According to DFT (r2SCAN), Ag2 Ba1 Mg1 in R3m, #160 has a plasma energy ħω_p of 4.49 eV, a r.m.s. Fermi speed of 6.43 ×10⁵ m/s, a ρλ of 17.6 ×10⁻¹⁶ Ω m², a smallest principal plasma frequency of 2.67 eV, a maximum Drude plasma frequency of 5.16 eV and a resistivity × MFP along the best axis of 14.2 ×10⁻¹⁶ Ω m². At the DFT (r2SCAN) level, Mg2 Pd3 Pt4 in C2/m, #12 shows a mean atoms-in-molecules (AIM) charge on Mg of 1.64 e, a mean atoms-in-molecules (AIM) charge on Pd of -0.25 e and a mean atoms-in-molecules (AIM) charge on Pt of -0.63 e. At the DFT (r2SCAN) level, Ni4GeSi in Pnma shows a formation energy per atom of -0.40 eV/atom. According to DFT (r2SCAN), Au2 Ba1 Ga1 Ge1 in I-4m2, #119 has a per-atom electron population of the occupied Ba(5p) states of 6.0, a barium 5p band centre (filled states only, Fermi level at zero) of -13.51 eV, a per-atom electron population of the occupied Au(5d) states of 9.6, a gold 5d band centre (filled states only, Fermi level at zero) of -4.93 eV, a per-atom electron population of the occupied Ga(4s) states of 1.5 and a gallium 4s band centre (filled states only, Fermi level at zero) of -5.98 eV. According to hybrid DFT (HSE06), Ir2 Nb1 Sn2 V1 in Pm, #6 has a calculated bandgap energy of 1.16 eV. According to DFT (r2SCAN), Pt1 Ru3 Sc4 in R-3m, #166 has a Sc 3d PDOS at EF (states/eV/Sc atom) of 0.40, a Ru 4d PDOS at EF (states/eV/Ru atom) of 0.32 and a Pt 5d PDOS at EF (states/eV/Pt atom) of 0.10. At the r2SCAN+U level, Ag1 Co1 Cr1 F6 in P-31c, #163 shows an electron effective mass for density of states calculations of 10 m_0, a conduction band effective density of states Nc at 300 K of 8.3e+20 cm⁻³, a ΔE to next CB (same spin) of 0.00 eV, an energy of the opposite-spin conduction band minimum above the CBM of 0.16 eV, a mh* of 7.1 m_0 and a hole DOS mass mdh of 6.8 m_0. According to DFT (r2SCAN), Al2 Fe1 Pd1 in P4/mmm, #123 has a largest local spin moment inside an integration sphere of 1.38 μ_B. At the r2SCAN+U level, Ca1 Co1 O10 Si4 in Ccce, #68 shows an average volume per atom of 12.9 Å3/atom. According to DFT (r2SCAN), Hf2MnAg in P4/mmm has a minimum Hf–Mn interatomic distance of 2.70 Å and a minimum Hf–Ag interatomic distance of 3.01 Å. According to DFT (r2SCAN), Co1 Cu1 Ti1 in Cmcm, #63 has a ⟨V_Bader⟩(Ti) of 10.0 Å3, a ⟨V_Bader⟩(Co) of 14.9 Å3 and a ⟨V_Bader⟩(Cu) of 12.9 Å3. According to DFT (r2SCAN), C1 O7 Si1 Y2 in P-1, #2 has a modulus of elasticity in shear of 65.2 GPa, a Young modulus of 169 GPa, a Poisson ratio (ν) of 0.30, a ρ of 4.36 g/cm³, a B of 137 GPa and a Ranganathan–Ostoja-Starzewski anisotropy index of 0.64. Experimentally, it has a density of 4.47 g/cm³ (iimoriite-(Y), measured specific gravity, natural mineral). At the r2SCAN+rVV10 level, In1 O3 P1 in P-42_1c, #114 shows an energy above hull (E_hull) of 182 meV per atom, a cohesive energy of 4.87 eV/atom and a ρ of 4.11 g/cm³. At the r2SCAN+rVV10 level, Br6 Sr1 U1 in C2/c, #15 shows a magnetic moment per atom of 0.25 μB per atom. At the DFT (r2SCAN) level, Fe6 Rh1 V1 in P4/mmm, #123 shows a bulk modulus B0 of 179 GPa. At the r2SCAN+rVV10 level, C10H16Cu2I2NP in P-1, #2 shows a minimum H–C interatomic distance of 1.08 Å, a minimum N–C interatomic distance of 1.34 Å, a minimum C–P interatomic distance of 1.83 Å, a minimum N–Cu interatomic distance of 1.98 Å, a minimum Cu–P interatomic distance of 2.17 Å and a minimum Cu–I interatomic distance of 2.62 Å.